DFT results

crystal	space group	system	method	remark	frequency at which the cumulative κ_L reaches 50% of its total [THz]	phonon mean free path Λ corresponding to a normalized cumulative thermal conductivity of 50% [nm]
3C-silicon carbide	-	Cr(C) center, charge state +1, 3 unpaired electrons, off-site Cr resembling a vacancy-interstitial pair, free-carrier scattering neglected, defect concentration 1 × 10²⁰ cm⁻³, 300 K, RTA	r²SCAN + T-matrix and Boltzmann transport	this method missed its lab check on dopants that give free carriers; the defect's scattering is probably a little low; leaves out scattering by the defect's spin or reorientation; may not be converged in the phonon mesh	1.9	4200
carbon (C)	Fd-3m, #227	substitutional Mn dopant, charge -1, no free-carrier scattering, 1e20 defects/cm³, 300 K, relaxation-time approximation	HSE06 (partly with r²SCAN force constants) + T-matrix and Boltzmann transport	the same calculation in r2SCAN missed its lab check on dopants that give free carriers; from a small supercell, whose images affect the defect strongly	5.3	1400